Within PET-OMAD-S (machine-learned potential), the neutral H_i defect in monoclinic Cd6S5Se [P2/m] (relative to the pure elements, supercell of 48 atoms) is found to have a formation enthalpy of 0.50 eV.

Within DFT-r2SCAN, Al substituting for Cr in NbCrN [P4/nmm] (1 in 8) is found to have an electronic DOS in a window of about ±0.4 eV centered on the Fermi energy of 0.397 states/eV per atom.